{"formula": "film of cubic ScN(100) on orthorhombic Na₂PtO₂(010)", "xc": "r²SCAN+rVV10 with HSE06 band edges", "valence-band edge of ScN above that of Na₂PtO₂ [eV]": 0.867, "conduction-band edge of ScN above that of Na₂PtO₂ [eV]": -1.40}
{"formula": "film of monoclinic ZrSe₃(001) on tetragonal ZrO₂(001)", "xc": "r²SCAN+rVV10 with HSE06 band edges", "valence-band edge of ZrSe₃ above that of ZrO₂ [eV]": 2.83, "conduction-band edge of ZrSe₃ above that of ZrO₂ [eV]": -1.92}
{"formula": "film of cubic PbS(100) on half-Heusler NdPdBi(100)", "xc": "r²SCAN+rVV10 with HSE06 band edges", "remark": "4f levels left out", "valence-band edge of PbS above that of NdPdBi [eV]": -0.991, "conduction-band edge of PbS above that of NdPdBi [eV]": -0.761}
{"formula": "film of cubic GaSb(111)A on rhombohedral Al₂O₃(0001)", "xc": "r²SCAN+rVV10 with HSE06 band edges", "valence-band edge of GaSb above that of Al₂O₃ [eV]": 4.82, "conduction-band edge of GaSb above that of Al₂O₃ [eV]": -2.76}